DFT results

compound & symmetry & functional & energy separation between the two highest valence bands [eV] \\
\hline
Li6GeBr8 & Fm-3m & DFT-r2SCAN & 1.24 \\